Computed values

triclinic CuWO$_4$, point defect $\mathrm{Ir_{W}}$, on 1 of 4 sublattice sites; BEEF-vdW (remark: not the ground state; doubtful: it includes the strain energy of another functional's geometry); energy of substitution: 6.6 eV
YNi2Al2 [I4/mmm], (100) surface, 7.9 Å film; hybrid DFT (HSE06); work function φ: 3.9 eV
orthorhombic Pt$_6$Ni$_5$P (001) surface [Immm], slab thickness = 5.7 Å; hybrid DFT (HSE06) (remark: doubtful: it includes the strain energy of another functional's geometry); γ$_{surf}$: 1.9 J/m²
Mg2La8In [C2/m], (110) surface, 10.4 Å film; DFT-LDA (remark: doubtful: it includes the strain energy of another functional's geometry); γ$_{surf}$: 1.0 J/m²
hexagonal Ru$_2$B$_3$ [P6$_3$/mmc]; AM05; density of states within about 0.4 eV of the Fermi energy: 0.217 states/eV per atom
orthorhombic HfCoSi$_2$ (001) surface [Cmcm], slab thickness = 3.9 Å; DFT (PBEsol); work function φ: 4.7 eV
tetragonal CaRh$_4$P$_3$ [P4/mmm], neutral point defect $\mathrm{V_{P}}$ (8-fold site), 32-atom cell, chemical potentials of the pure elements; hybrid DFT (HSE06) (remark: doubtful: it includes the strain energy of another functional's geometry); E$_{form}$: 3.5 eV
Be2Y2SiO7 [P-421m], neutral Y interstitial, 48-atom cell; r²SCAN+D3(BJ); calculated largest spacing between adjacent energy levels near the Fermi level: 3.945 eV; calculated E$_{LUMO}$ − E$_{HOMO}$: 0.636 eV